According to HSE12s, tetragonal Zr2Ti2SnSb [I4mm] (fixed Zr2Ti2BiSb cell) has a density of electronic states g(E) within roughly 0.2 eV on either side of the Fermi level of 0.648 states/eV per atom.
At the SG4 level, orthorhombic CdPbSe2 [Pmc2_1] shows a hole conductivity effective mass (directional harmonic mean) of 0.565 m₀.
According to r2SCAN+D4, trigonal BaBeSbH [P3m1] has an atomic volume of 21 Å3/atom.
At the DFT (r2SCAN) level, orthorhombic Mg2HfTiAg8 [Immm] shows a mean interatomic distance between hafnium and its 10 nearest neighbouring atoms of 2.887 Å.
At the HSE06+D3(BJ) level, Ti2CCl2 MXene shows a density of electronic states g(E) within roughly 0.2 eV on either side of the Fermi level of 0.226 states/eV per atom.
At the hybrid DFT (HSE06) level, monoclinic CdZn5SSe5 [Cm] shows a formation energy of -0.9 eV per atom.
At the hybrid DFT (HSE06) level, tetragonal Sr3CaS2O2 [P4/mmm] (remark: doubtful: the cell and its end members may not have kept one structure) shows an E_mix (ref. Sr3CaO4 and Sr3CaS4, both Pm-3m) of 281.2 meV per atom.
At the AK13 level, SnSi5 [Imm2] shows an average ε∞ of 11.06 and a direction-averaged n(0) of 3.325.
According to DFT (PBEsol), hexagonal YNbN2 [P6_3/mmc] (+3% equibiaxial strain in (0001)) has a strain energy of 33.44 meV per atom and a direction-averaged in-plane stress σip (positive for tension) of 14.39 GPa.
According to r2SCANh, monoclinic ZrPt3S3Se5 [Pm] has a calculated Eg of 0.8 eV.
According to DFT (PBEsol), tetragonal Nb2MoZn [P4/mmm] has an intrinsic resistivity at 300 K of 17 micro-ohm cm.
At the PBEsol+SOC level, CuSnO3 [Pmma] shows a density of electronic states g(E) within roughly 0.4 eV on either side of the Fermi level of 0.437 states/eV per atom, a largest on-site spin moment of 0.566 Bohr magnetons and a maximum magnitude of the site-projected orbital moment of 0.064 Bohr magnetons.